{"formula": "o-HfO2", "sg": "Pca2_1, #29", "case": "Zr_Hf, charge -1, spin 1/2, about C1 symmetry, nucleus: Hf with 7 O at 2.07 to 2.34 Å, 3.27 Å from the atom with the most spin", "xc": "PBEsol on HSE06 geometries", "remark": "hardly checked against measurements for such a metal; the electron may be partly the host's own; the isotropic part lacks core polarization", "¹⁷⁷Hf Fermi contact hyperfine interaction [MHz]": -8.59, "dipolar ¹⁷⁷Hf hyperfine coupling constant T (A∥ = a_iso + 2T) [MHz]": 3.16}
{"formula": "In on P's site near the interface of Al2O3 on In-terminated InP(001)", "case": "4.7 Å into the InP from interface 2, the lower cation-terminated (001) face of InP against Al2O3, at a site bonded to 4 In", "xc": "HSE", "remark": "one site in one model; this method missed its lab check", "0/-1 trap level above the valence band edge of amorphous Al2O3 [eV]": 2.24, "depth of the (0/-1) defect level below the conduction band edge of amorphous Al2O3 [eV]": 3.19}
{"formula": "hydroxylated α-Al2O3(0001) surface with 15.3 bridging OH groups per nm²", "case": "band of the bend of OH bonded to two Al (mixed with the Si-O stretch of O bonded to two Al and Si; the 2nd highest in wavenumber of 3 such; one mode per cell) at the reacting site before the step O-SiMe3* + Al2Me6 → O-Al2Me5* + SiMe4 (earlier: SiMe3(NMe2) binds at O-H and loses NMe2 as HNMe2), slab model with a cell area of 1.4 nm²", "xc": "r²SCAN+rVV10", "remark": "such values missed their lab check in r2SCAN+rVV10", "harmonic frequency [cm-1]": 905}
{"formula": "ordered Hf0.5Zr0.5O2", "sg": "Pc, #7", "case": "V_O-Y_Zr complex, polar orthorhombic phase, Hf and Zr in alternate (001) planes, charge 0, spin 1/2, on the O site with 1 Hf and 2 Zr at a mean 2.11 Å, about C1 symmetry, nucleus: Hf with 6 O at 2.03 to 2.20 Å, with the most spin", "xc": "PBEsol on HSE06 geometries", "remark": "the isotropic part lacks core polarization", "¹⁷⁷Hf Fermi contact hyperfine interaction [MHz]": 138, "dipolar ¹⁷⁷Hf hyperfine coupling constant T (A∥ = a_iso + 2T) [MHz]": 10.3}
{"formula": "the reaction BH3* → BH2* + H* on Ru(0001) precovered with 3.1 Me-amd per nm²", "case": "1.59 nm² cell, Me-amd: N,N'-dimethylacetamidinate", "xc": "r²SCAN+rVV10//rev-vdW-DF2", "remark": "not checked against measurements", "surface reaction energy ΔE, each adsorbate in its own cell [eV]": -0.02}
{"formula": "SiHCl3* ⟶ SiCl3* + H* on a 7.6 nm⁻² Cl-precovered, Si-terminated IrSi(011) surface (b < a < c)", "case": "periodic surface cell of 1.57 square nanometres", "xc": "RPBE//rev-vdW-DF2", "remark": "the layer rearranges into a higher form than its reference, and a lower one may exist; the reactant is unbound in this method, so this means little", "forward activation barrier from the adsorbed reactant [eV]": 2.78}
{"formula": "GaN", "case": "V_N-Mn_Ga complex, charge +1, spin 2, about Cs symmetry, nucleus: Ga with 4 N at 1.93 to 1.95 Å, 3.23 Å from the atom with the most spin, mean of 2 alike", "xc": "PBEsol on HSE06 geometries", "remark": "the isotropic part lacks core polarization", "A_iso(⁶⁹Ga) [MHz]": 19.4, "axial hyperfine coupling constant b of ⁶⁹Ga (with A∥ = a + 2b) [MHz]": 1.52}
{"formula": "bilayer of PtSSe (Se-Pt-S from the bottom) on H-MoTe2 in AbA BcA stacking", "case": "atomic planes listed from the bottom, A/B/C for anions, layers strained to share one in-plane unit cell", "xc": "HSE06-D3(BJ) on r²SCAN+rVV10 geometries", "remark": "not checked against measurements", "potential step (top vacuum minus bottom vacuum) [mV]": -939.7}
{"formula": "amorphous Si46N32C26H28 (SiCN:H, [H] = 21 at.%)", "case": "reaction Si-H + H2 → Si-H + H2 of one molecule with one Si-H bond, mean of representative bonds, n = 3", "xc": "rev-vdW-DF2 on r²SCAN+rVV10 geometries", "remark": "barely checked against measurements; the glass is a bond-switching model; this glass's gap and easiest reactions may be those of defects; probably about 0.2 eV too low, to judge by coupled cluster on molecules", "transition-state energy relative to the gas-phase molecule and pristine glass [eV]": 2.49, "Ea (from the molecule's lowest state next to the bond) [eV]": 2.44}
{"formula": "amorphous In-Ga-O with In:Ga = 1:1", "case": "O atom (bonded to 3 In and 1 Ga; 3.34 Å from the defect) at an O vacancy holding one H (charge +1; as H on metal; the missing O was bonded to 3 In and 1 Ga; nearest metals In at 2.0 Å, In at 2.1 Å, Ga at 2.4 Å, In at 2.6 Å and In at 3.8 Å)", "xc": "LAK on r²SCAN geometries", "remark": "such values missed their lab check; a learned potential made the glass; the sign means little, as η is near 1", "¹⁷O quadrupole coupling C_Q (eQV_zz/h) [MHz]": -2.26}
{"formula": "ZnO", "case": "Ru_Zn, charge 0, spin 2, about Cs symmetry, nucleus: O with 4 Zn at 1.96 to 1.98 Å, 5.0 Å from the atom with the most spin, mean of 4 alike", "xc": "r²SCAN on HSE06 geometries", "Voronoi atomic spin population ρ [electrons]": 0.003}
{"formula": "amorphous Ga-Zn-O with Ga:Zn = 1:1", "case": "Ga atom (neighbours O at 1.85, 1.92 and 1.96 Å; H at 1.54 Å; nearest metal Ga at 2.91 Å; 1.54 Å from the defect) at interstitial H (charge -1; as H on metal; nearest metals Ga at 1.5 Å, Zn at 2.8 Å, Zn at 2.9 Å, Ga at 3.1 Å and Ga at 3.2 Å)", "xc": "LAK on r²SCAN geometries", "remark": "such values missed their lab check; a learned potential made the glass; usually not the lowest form at this charge", "NQCC C_Q for Ga-71 [MHz]": -38.4, "electric field gradient asymmetry parameter": 0.36}